Simulation summary

Bi3O2S3 (space group I4/mmm), (116) surface, ending in Bi2S over Bi by r2SCAN+rVV10 -> filled surface states above valence top 0.15 eV, tensile surface stress averaged over directions -0.4 N/m
NaH$_{3}$Se$_{2}$O$_{6}$ (space group No. 14), (10$\bar{1}$) facet, H (out of HO) termination above O, O (out of HO), O, NaHSe$_{2}$, O and HO by DFT-r2SCAN -> filled surface states above valence top 0.10 eV, tensile surface stress averaged over directions 0.1 N/m
Ba2CrNbO6 (space group P63/mmc), (10-10) surface, ending in half a plane of O over Ba3Nb2O2 by r2SCAN+U -> filled surface states above valence top 1.26 eV, tensile surface stress averaged over directions 0.0 N/m
InAlN$_{2}$ (space group No. 33), (010) facet, N termination above InAl by DFT-r2SCAN -> filled surface states above valence top 0.23 eV, tensile surface stress averaged over directions -0.6 N/m
SrGe$_{2}$O$_{5}$ (space group No. 2), (110) facet, 2 O termination above O by DFT-r2SCAN -> filled surface states above valence top 0.23 eV, tensile surface stress averaged over directions 1.5 N/m
Tm$_{6}$ReO$_{12}$ (space group No. 148), (21$\bar{3}$4) facet, Tm$_{6}$ReO$_{12}$ termination above Tm$_{6}$ReO$_{12}$ by DFT-r2SCAN (remark: 4f levels left out) -> filled surface states above valence top 0.23 eV, tensile surface stress averaged over directions 0.0 N/m
SrGeO$_{3}$ (space group No. 2), (011) facet, Sr (out of SrO$_{2}$) termination above O, 2 O (out of GeO$_{3}$), O, SrGe, GeO (out of GeO$_{3}$), O, Sr, 2 O (out of SrO$_{2}$) and Ge$_{2}$O$_{2}$ by DFT-r2SCAN -> filled surface states above valence top 0.15 eV, tensile surface stress averaged over directions -0.5 N/m
YMoN$_{3}$ (space group No. 15), (110) facet, a half layer of N termination above Y by DFT-r2SCAN -> filled surface states above valence top 0.46 eV, tensile surface stress averaged over directions 1.1 N/m
SrTa$_{4}$O$_{11}$ (space group No. 182), (11$\bar{2}$0) facet, 2 O termination above a half layer of O, 2 Ta, TaO$_{2}$ and 2 O by DFT-r2SCAN -> filled surface states above valence top 0.93 eV, tensile surface stress averaged over directions 3.9 N/m
TiVO$_{4}$ (space group No. 12), (010) facet, TiVO$_{4}$ termination above TiVO$_{4}$ by r2SCAN+U -> filled surface states above valence top 0.13 eV, empty surface states below conduction bottom 0.11 eV, tensile surface stress averaged over directions 2.4 N/m
SiP2O7 (space group P63/m), (10-10) surface, ending in 2 O (out of P2O3) over P2O (out of P2O3) and 2 O by DFT-r2SCAN -> filled surface states above valence top 2.37 eV, tensile surface stress averaged over directions 1.0 N/m
monoclinic Sr$_{2}$CaWO$_{6}$, (10$\bar{1}$) facet, O termination above O and O by DFT-r2SCAN -> filled surface states above valence top 1.12 eV, tensile surface stress averaged over directions 1.3 N/m
dolomite CaMg(CO$_{3}$)$_{2}$, (10$\bar{1}$4) facet, O termination above O and CaMgC$_{2}$O$_{2}$ by DFT-r2SCAN -> filled surface states above valence top 0.41 eV, tensile surface stress averaged over directions 1.3 N/m
Na$_{4}$SnO$_{4}$ (space group No. 2), (2$\bar{2}$1) facet, NaO (out of Na$_{4}$SnO$_{4}$) termination above Na$_{3}$SnO$_{3}$ (out of Na$_{4}$SnO$_{4}$) and Na$_{4}$SnO$_{4}$ by DFT-r2SCAN -> filled surface states above valence top 0.76 eV, tensile surface stress averaged over directions -0.3 N/m
GaAl$_{3}$O$_{6}$ (space group No. 2), (101) facet, GaAl termination above 2 O by DFT-r2SCAN -> filled surface states above valence top 0.49 eV, tensile surface stress averaged over directions -2.6 N/m
Ba$_{2}$LaAlTe$_{5}$ (space group No. 36), (100) facet, Ba$_{2}$LaAlTe$_{5}$ termination above Ba$_{2}$LaAlTe$_{5}$ by r2SCAN+rVV10 -> filled surface states above valence top 0.15 eV, tensile surface stress averaged over directions 0.2 N/m
GdBiO4 (space group P21/c), (210) surface, ending in 2 O (out of 3 O) over O, O, O, O (out of 3 O) and O by DFT-r2SCAN -> filled surface states above valence top 0.75 eV, tensile surface stress averaged over directions 0.0 N/m
MgBeTe$_{2}$ (space group No. 122), (101) facet, a half layer of Te termination above Be by r2SCAN+rVV10 -> filled surface states above valence top 1.10 eV, tensile surface stress averaged over directions 0.1 N/m
molysite (FeCl$_{3}$) (space group No. 148), (10$\bar{1}$4) facet, FeCl$_{2}$ termination above Cl by r2SCAN+U+rVV10 -> filled surface states above valence top 0.25 eV, tensile surface stress averaged over directions 0.0 N/m
RbBaTaS$_{4}$ (space group No. 62), (100) facet, Rb termination above 2 S, S, Ta and BaS by r2SCAN+rVV10 -> filled surface states above valence top 0.41 eV, tensile surface stress averaged over directions 0.2 N/m
Ce$_{2}$N$_{2}$Se (space group No. 164), (0001) facet, a half layer of Se termination above Ce by DFT-r2SCAN -> filled surface states above valence top 0.25 eV, tensile surface stress averaged over directions -0.2 N/m
MgCrO$_{4}$ (space group No. 63), (112) facet, O termination above O, O and CrO by DFT-r2SCAN -> filled surface states above valence top 0.66 eV, tensile surface stress averaged over directions 1.0 N/m
hexagonal perovskite Ba$_{3}$MgRu$_{2}$O$_{9}$, (0001) facet, a half layer of Mg termination above 3 O by DFT-r2SCAN -> filled surface states above valence top 0.45 eV, empty surface states below conduction bottom 0.10 eV, tensile surface stress averaged over directions -0.8 N/m
Sr$_{3}$Co(CN)$_{3}$ (space group No. 176), (0001) facet, Sr3Co(CN)3 termination above Sr3Co(CN)3 by DFT-r2SCAN -> filled surface states above valence top 0.53 eV, empty surface states below conduction bottom 0.13 eV, tensile surface stress averaged over directions 1.0 N/m
BaSeO3 (space group P21/m), (10-1) surface, ending in Se over 2 O by DFT-r2SCAN -> filled surface states above valence top 0.18 eV, tensile surface stress averaged over directions 0.2 N/m
SrGeOSe$_{2}$ (space group No. 19), (001) facet, Se termination above Sr by DFT-r2SCAN -> filled surface states above valence top 0.13 eV, tensile surface stress averaged over directions 0.3 N/m
ZnTa$_{2}$O$_{6}$ (space group No. 44), (100) facet, 2 O termination above ZnTa$_{2}$O$_{2}$ by DFT-r2SCAN -> filled surface states above valence top 0.18 eV, tensile surface stress averaged over directions 1.2 N/m
ZnIrF6 (space group R-3), (01-12) surface, ending in F over 2 F by DFT-r2SCAN -> filled surface states above valence top 0.10 eV, tensile surface stress averaged over directions 0.5 N/m
Co$_{4}$SnS$_{8}$ (space group No. 216), (110) facet, a half layer of S termination above Co, a half layer of S and Co$_{2}$SnS$_{4}$ by DFT-r2SCAN -> filled surface states above valence top 0.24 eV, empty surface states below conduction bottom 0.22 eV, tensile surface stress averaged over directions 0.4 N/m
Cs$_{3}$(HSeO$_{4}$)(SeO$_{4}$) (space group No. 11), (001) facet, O termination above Cs by DFT-r2SCAN -> filled surface states above valence top 0.17 eV, tensile surface stress averaged over directions 0.3 N/m
BaMo$_{2}$O$_{2}$(P$_{2}$O$_{7}$)$_{2}$ (space group No. 14), (10$\bar{2}$) facet, O (out of 3 O) termination above 2 O (out of 3 O) and P by r2SCAN+U -> filled surface states above valence top 0.60 eV, tensile surface stress averaged over directions -0.3 N/m
SrGa$_{2}$(P$_{2}$O$_{7}$)$_{2}$ (space group No. 2), (001) facet, a half layer of SrGa termination above O by DFT-r2SCAN -> filled surface states above valence top 0.21 eV, empty surface states below conduction bottom 0.88 eV, tensile surface stress averaged over directions 0.8 N/m